First-principles data

Sn2Ge5C in P3m1
functional: PBE
lowest optical phonon frequency at Γ (imaginary shown as negative): 39.17 1/cm

SnS2, free-standing 2D crystal, +1.5% biaxial strain in its plane
functional: PBE0@PBE
calculated band-gap energy: 3.19 eV

BiSbTe3, free-standing 2D crystal, +1% biaxial strain in its plane
functional: PBE
calculated direct band gap: 1.057 eV

VMoS2Te2 in P-6m2
functional: PBE
total magnetic moment per atom: 0.08 μ_B/atom

ordered AlTe0.5Se0.5 in R3m
functional: PBE+D3(BJ)
density ρ: 3.939 g/cm3
avg. NN distance rNN: 2.549 angstrom
a-axis length: 3.903 angstrom
mean Al-site bond distance (CN = 4): 2.565 angstrom

ordered In0.75Ga0.25Te in P3m1, -3% biaxial strain in the (0001) plane
functional: r2SCAN+D3(BJ)
lattice strain perpendicular to the (0001) planes: 2.090 %

beta-InSe, -3% biaxial strain in the (0001) plane
functional: PBE+D3(BJ)
hole effective mass (harmonic mean over directions): 0.227 m₀
strain energy: 13.56 meV/atom
average in-plane stress (tensile positive): -2.562 GPa
experiment: unstrained InSe (hexagonal): hole mass 0.5 m_e (in the basal plane)

FeCoPtNi in Pmmm, -1.5% uniaxial strain along [010]
functional: RPBE
density of states N(E) averaged over approximately EF ± 0.2 eV: 0.669 states/eV per atom
spin polarisation of the electronic states near the Fermi level: -42.04 %
maximum spin magnetic moment on a single atom: 2.889 μB